DFT results

diffusion of the interstitial H in bulk CsCl-type RhAl was studied in PBEsol (remark: not checked against measurements), where its migration barrier equals 0.35 eV.

gaseous BH2(SiMe3) (name: (trimethylsilyl)borane) was studied in binary-encounter-Bethe (BEB) theory on Hartree-Fock orbitals with an ωB97M-V threshold (remark: not checked against measurements), where its total electron-impact ionization cross section at 10 eV equals 0.0448 Å², its total electron-impact ionization cross section at 12 eV equals 0.463 Å², its total electron-impact ionization cross section at 15 eV equals 1.76 Å², its total electron-impact ionization cross section at 20 eV equals 5.37 Å², its total electron-impact ionization cross section at 30 eV equals 10.4 Å² and its total electron-impact ionization cross section at 50 eV equals 14.2 Å².